Calculated properties

Cd$_{6}$MgHg$_{5}$S$_{6}$Te$_{6}$ [P31m]
functional: DFT (r2SCAN)
mixing enthalpy with respect to P3m1 CdHgSTe and P3m1 CdMgSTe: 16.87 meV per atom